Calculations on TS2 of the aqueous Ga(NH₂)₂(NH₃)-NHGa(NH₂)₂(NH₃) + HF + H₃O⁺ reaction (Ga–N cleavage, cluster model of GaN) (3 further explicit waters, etchant at 1 mol/L, its parts already together, a path on which the metal first binds the new group; at this point: Ga-N breaks) with ωB97M-V/SMD//B3LYP-D4 yield a Wiberg bond order (WBO) of the gallium–nitrogen bond to the leaving group of 0.11, an IAO charge on the central Ga atom of 1.30 e and an IAO charge on the leaving N of -1.00 e.